LAK on r2SCAN geometries gives a Zn atom (bonded to 4 O; 3.19 Å from the defect) at an O vacancy holding two H (charge 0; as two H on metals; the missing O was bonded to 1 Ga and 3 Zn; nearest metals Ga at 1.8 Å, Zn at 2.0 Å, Zn at 2.7 Å, Zn at 2.8 Å and Zn at 3.1 Å) in a-Ga-Zn-O (cation ratio Ga:Zn = 1:5) (remark: such values missed their lab check; a learned potential made the glass) a quadrupole coupling C_Q of ⁶⁷Zn of 16.5 MHz.